{"compound": "ThAuSi", "space_group": "P-6m2", "method": "r2SCAN+rVV10", "ΔE_f [eV per atom]": -0.84}
{"compound": "PtLaGeSi2", "space_group": "I4mm, no. 107", "method": "r2SCAN", "density [g cm⁻³]": 8.06, "energy relative to competing phases [meV atom⁻¹]": 45, "atomization energy per atom [eV per atom]": 5.40, "electronic DOS g(E_F) [per eV per atom]": 0.24}